Simulation summary

We ran HSE06 on oxygen vacancy (V_O) close to the interface between amorphous Al₂O₃ and amorphous SiO₂ (0.9 Å into the amorphous SiO2 from interface 1, total charge 0, reaction: Si-Si + a free H atom → Si• + H-Si, or a bridge of H) (remark: one path at one site in one model; the reactants have a lower arrangement; not checked against measurements) and found that its EIS relative to neutral site + free H atom is 0.00 eV.